Calculated properties

[r2SCAN] tetragonal SnPdRhSrSb (P4/nmm): N(EF) = 0.65 per eV per atom
[r2SCAN] tetragonal Ca₂Rh₃IrP₄ (calcium rhodium iridium phosphide) (P4̄m2): N(EF) = 0.33 per eV per atom
[r2SCAN] rhombohedral intermetallic Ca₃Ni₇Pd₂ (R3̄m): N(EF) = 0.60 per eV per atom
[r2SCAN] monoclinic Sr₄Au₅Ge₂ (strontium gold germanide) (P2/m): N(EF) = 0.39 per eV per atom
[r2SCAN] Ti3Mn4Ga (P4/mmm): N(EF) = 0.90 per eV per atom
[r2SCAN] tetragonal Y₂TiIr₃Si₄ (yttrium titanium iridium silicide) (P4̄m2): N(EF) = 0.64 per eV per atom
[r2SCAN] orthorhombic intermetallic BaPd₂Zn₅ (Immm): N(EF) = 0.45 per eV per atom
[r2SCAN] orthorhombic intermetallic Zr₃Zn₃Al (Imm2): N(EF) = 0.69 per eV per atom